Calculated properties

Formula & Symmetry & System & Functional & Remark & Result \\
\hline
Y,Cl-codoped polar orthorhombic ZrO$_{2}$ (Pca2₁) with Y on 6.25% of cation sites and Cl on 3.12% of anion sites & - & fully relaxed, one Zr$_{30}$Y$_{2}$O$_{62}$Cl$_{2}$ special quasirandom structure (SQS), single-domain, x_1 along the long axis and x_3 along P, with P referenced to fluorite & HSE06 & not checked against measurements & piezoelectric coefficient e$_{33}$ -1.86 C m⁻²; piezoelectric coefficient e$_{31}$ -2.29 C m⁻²; piezoelectric coefficient e$_{32}$ -2.09 C m⁻²; piezoelectric coefficient e$_{15}$ -0.37 C m⁻²; piezoelectric coefficient e$_{24}$ 0.56 C m⁻² \\
N dangling bond (backed by two Si) with added H near the interface of Si$_{3}$N$_{4}$ on the polar faces of Al$_{0.25}$Ga$_{0.75}$N & - & Al$_{0.25}$Ga$_{0.75}$N(000$\bar{1}$)/a-Si$_{3}$N$_{4}$, N face, interface 2, distance 4.6 Å into a-Si$_{3}$N$_{4}$ & HSE06 & one site in one model; the defect moves or rebonds away from this site; a lower structure may be missing; not checked against measurements & E$_{B}$ for H relative to H_i 5.7 Å into a-Si$_{3}$N$_{4}$ (E$_{F}$ at Al$_{0.25}$Ga$_{0.75}$N VBM, E$_{B}$ > 0 bound) -0.95 eV \\
gaseous TiCl(OH)3 & - & name: chlorotrihydroxotitanium & binary-encounter-Bethe (BEB) theory on G0W0 levels//ωB97X-D3(BJ) & not checked against measurements & total electron-impact ionization cross section at 12 eV 0.163 Å²; total electron-impact ionization cross section at 15 eV 1.64 Å²; total electron-impact ionization cross section at 20 eV 4.45 Å²; total electron-impact ionization cross section at 30 eV 8.42 Å²; total electron-impact ionization cross section at 50 eV 12.0 Å²; total electron-impact ionization cross section at 70 eV 13.0 Å² \\
reaction Rh(cod)(Cp)* → Rh(cyclo[CH2CH2CHCHCH2CHCHCH])(Cp)* + H* on Rh(211) precovered with 7.9 NH per nm² & - & 1.78 nm² cell, cod: 1,5-cyclooctadiene & RPBE//rev-vdW-DF2 & it binds differently on the clean surface & transition-state destabilization relative to the clean surface, both energies referenced to the gas (positive = less stable) 1.37 eV \\
sinoite (N$_{2}$OSi$_{2}$) & - & Mn$_{Si}$ center, charge 0, spin 3/2, about C1 symmetry, nucleus: N with 2 Si at 1.73 Å and 1 Mn at 1.81 Å, 1.81 Å from the atom with the most spin & PBEsol on HSE06 geometries & - & isotropic hyperfine parameter A$_{iso}$ of ¹⁴N -3.03 MHz; ¹⁴N anisotropic hyperfine constant b (A∥ = a + 2b) -1.15 MHz; ¹⁴N nuclear quadrupole coupling constant -1.50 MHz; Voronoi spin population of the atom 0.026 electrons \\
Al$_{3}$Ni$_{2}$ & P$\bar{3}$m1, trigonal & Ni2Al3-type (D5₁₃), [10$\bar{1}$0] uniaxial-stress tension & r2SCAN & - & lateral strain in the [$\bar{1}$2$\bar{1}$0] direction at 1% elongation -0.3 %; lateral strain in the [$\bar{1}$2$\bar{1}$0] direction at 2.5% elongation -0.7 %; lateral strain in the [$\bar{1}$2$\bar{1}$0] direction at 5% elongation -1.5 %; lateral strain in the [$\bar{1}$2$\bar{1}$0] direction at 7.5% elongation -2.4 %; lateral strain in the [$\bar{1}$2$\bar{1}$0] direction at 10% elongation -3.4 %; lateral strain in the [$\bar{1}$2$\bar{1}$0] direction at 12.5% elongation -4.5 % \\
diamond cubic Si & Fd$\bar{3}$m, cubic & Bi$_{Si}$-C$_{Si}$ pair, charge 0, spin 1/2, about C3v symmetry, nucleus: Si with 4 Si at 2.35 to 2.36 Å, 5.6 Å from the atom with the most spin, mean of 3 alike & HSE06 & the isotropic part lacks core polarization & ²⁹Si principal hyperfine coupling constant (smallest in magnitude) -15.6 MHz; middle principal silicon-29 HFC value by magnitude -15.9 MHz; largest-magnitude principal component of A(²⁹Si) -18.0 MHz \\
tetragonal SrTiO3 & I4/mcm & Ag on Ti's site, charge -3 & r2SCAN & such values missed their lab check, which had only other elements & initial-state Sr 3d core-level binding energy shift relative to the pristine crystal for an atom 3.3 Å from the defect center 0.15 eV; initial-state chemical shift of the strontium 3d binding energy with respect to the defect-free host, averaged over 2 atoms 3.4 Å from the defect centre (3rd of 3 environments at that distance in descending order of value) -0.05 eV; ΔE$_{B}$(Sr 3d) relative to the perfect crystal (initial state, mean of 3 atoms 3.4 Å from the defect centre, 2nd highest value among 3 kinds of site there) 0.02 eV; strontium 3d initial-state chemical shift in binding energy, referenced to the perfect host and averaged over the 2 atoms in the highest-valued of 3 distinct sets located 3.4 Å from the centre of the defect 0.09 eV; average initial-state Ti 2p core-level shift (CLS, binding-energy scale) from pristine bulk for 5 atoms in the shell 3.9 Å from the defect center, lower in value of the shell's 2 environments -0.60 eV; initial-state Ti 2p core-level binding energy shift relative to the pristine crystal for an atom 3.9 Å from the defect center (higher value of 2 inequivalent site types at that distance) -0.55 eV \\